Computed values

Ga₂SiTe (I4̄2d) (-2% uniaxial strain along [001]) was studied in PBEsol+D3, where its calculated band gap equals 0.7 eV.